Simulation summary

We ran r2SCAN on r2SCAN+rVV10 geometries on a C atom (bonded to 3 H and C; one of 2 alike) of intact adsorbed AlMe2(OiPr) on bare Ge(100), with buckled dimers (p(2×2)) (coverage 0.78 per nm²) and found that its ground-state partial charge on C from Bader analysis is 0.07 e, its Bader charge on core-ionised C, counting the hole's positive charge is -1.09 e, its core-hole-induced increase in the adsorbate's Bader electron count (overestimates CT) is 0.13 and its peak-to-peak variation of the initial-state carbon 1s shift among like atoms is 0.13 eV. When a C atom (in C9H17N2Zr; bonded to H, 2 C and Zr; one of 5 alike) of the adsorbed product of the step O-H* + ZrCp(NMe2)3 → O-Zr(C5H5)(NMe2)2* + HNMe2 on hydroxylated m-HfO$_{2}$(-111) termination (per nm²: 2.3 terminal OH, 2.3 μ-OH, 2.3 H$_{2}$O) (coverage 0.76 × 10¹⁴ cm⁻²) is calculated with r2SCAN on r2SCAN+rVV10 geometries (remark: the product may have lower forms), the ground-state partial charge on C from Bader analysis is -0.22 e, the Bader charge on core-ionised C, counting the hole's positive charge is -1.28 e and the core-hole-induced increase in the adsorbate's Bader electron count (overestimates CT) is 0.10. When a C atom (in C3H7Si; bonded to 3 H and Si) of reacted SiMe3Cl (split into C3H7Si (on Ti), 2 × H (on Ti) and Cl (on Ti)) on clean Ti(0001) surface (coverage 0.84 × 10¹⁴ cm⁻²) is calculated with r2SCAN on r2SCAN+rVV10 geometries (remark: other products may be lower), the ground-state partial charge on C from Bader analysis is -0.73 e, the Bader charge on core-ionised C, counting the hole's positive charge is -1.38 e and the core-hole-induced increase in the adsorbate's Bader electron count (overestimates CT) is 0.65. When a C atom (bonded to 2 C and O) of intact adsorbed acetylacetone (enol) on uncovered (100) face of Si$_{0.5}$Ge$_{0.5}$, reconstructed into asymmetric dimers with primitive (2×2) periodicity (coverage 0.82 × 10¹⁴ cm⁻²) is calculated with r2SCAN on r2SCAN+rVV10 geometries (remark: one random arrangement of the alloy; less sure, as electrons probably drifted into a level that the hole pulls down), the Bader charge on core-ionised C, counting the hole's positive charge is -0.64 e and the core-hole-induced increase in the adsorbate's Bader electron count (overestimates CT) is 0.34. When a C atom (in C12H29N3Ta; bonded to N and 3 C) of the adsorbed product of the step O-H* + Ta(NtBu)(NEt2)3 → O-Ta(NtBu)(NEt2)2* + HNEt2 on hydroxylated hexagonal La2O3(0001), with 10.0 OH per nm² (coverage 0.83 per nm²) is calculated with r2SCAN on r2SCAN+rVV10 geometries (remark: one of several forms of this termination; the surface is metastable, as it has a lower form; the product may have lower forms), the ground-state partial charge on C from Bader analysis is 0.52 e. We ran r2SCAN on r2SCAN+rVV10 geometries on a C atom (in C2H5O; bonded to 3 H and C) of reacted Si(OEt)4 (split into C6H15FO3Si (with F from the slab, with no bond to the surface) and C2H5O (on Si)) on F/Si(100)-(2×1) (1 ML, one F per dimer atom) (coverage 0.85 × 10¹⁴ cm⁻²) (remark: other products may be lower) and found that its ground-state partial charge on C from Bader analysis is 0.13 e, its Bader charge on core-ionised C, counting the hole's positive charge is -1.08 e and its core-hole-induced increase in the adsorbate's Bader electron count (overestimates CT) is 0.11. We ran r2SCAN on r2SCAN+rVV10 geometries on a C atom (in C4H12N2Si; bonded to 3 H and N; one of 4 alike) of reacted SiH2(NMe2)2 (split into C4H12N2Si (on Ir) and 2 × H (on Ir)) on bare Ir(111) (coverage 0.98 per nm²) (remark: other products may be lower) and found that its ground-state partial charge on C from Bader analysis is 0.36 e and its peak-to-peak variation of the initial-state carbon 1s shift among like atoms is 0.48 eV. When a C atom (bonded to H and 2 C) of intact adsorbed Pt(MeCp)Me3 on clean Ru(0001) surface (coverage 0.99 × 10¹⁴ cm⁻²) is calculated with r2SCAN on r2SCAN+rVV10 geometries (remark: partly dissociated, with a bond stretched by over 18%; at best metastable, as a reacted form is lower), the ground-state partial charge on C from Bader analysis is 0.03 e, the Bader charge on core-ionised C, counting the hole's positive charge is -1.22 e and the core-hole-induced increase in the adsorbate's Bader electron count (overestimates CT) is 0.78.